CsPO3 (Pnma, #62), electrons | r²SCAN with spin–orbit coupling | S (600 K, doping 1e+18 cm⁻³) -490 μV K⁻¹ | S (600 K, doping 1e+19 cm⁻³) -294 μV K⁻¹ | S (600 K, doping 1e+20 cm⁻³) -122 μV K⁻¹
Sn3As2S6 (P-3, #147), electrons | r²SCAN with spin–orbit coupling (remark: The undoped crystal's own electrons and holes change the coefficient by 10 μV/K or more up to 10¹⁹ per cm³ at 600 K and up to 10¹⁹ at 900 K, and the second set's often at heavier doping and lower temperature too. Those values, of which some even have their sign reversed, hang on the gap, and on giving electrons and holes the same relaxation time. r2SCAN usually makes a gap too narrow. HSE06 gives these bands a gap of 0.76 eV) | S (600 K, doping 1e+18 cm⁻³) -230 μV K⁻¹ | S (600 K, doping 1e+19 cm⁻³) -519 μV K⁻¹ | S (600 K, doping 1e+20 cm⁻³) -335 μV K⁻¹ | S (600 K, doping 1e+21 cm⁻³) -148 μV K⁻¹
Al2GeO4 (Ama2, #40), electrons | r²SCAN with spin–orbit coupling | S (600 K, doping 1e+18 cm⁻³) -661 μV K⁻¹ | S (600 K, doping 1e+19 cm⁻³) -464 μV K⁻¹ | S (600 K, doping 1e+20 cm⁻³) -277 μV K⁻¹ | S (600 K, doping 1e+21 cm⁻³) -117 μV K⁻¹
HfZrTiPd4As4 (Pm, #6), electrons | HSE06 with spin–orbit coupling | S (600 K, doping 1e+18 cm⁻³) 6 μV K⁻¹ | S (600 K, doping 1e+19 cm⁻³) 5 μV K⁻¹ | S (600 K, doping 1e+20 cm⁻³) -3 μV K⁻¹ | S (600 K, doping 1e+21 cm⁻³) -39 μV K⁻¹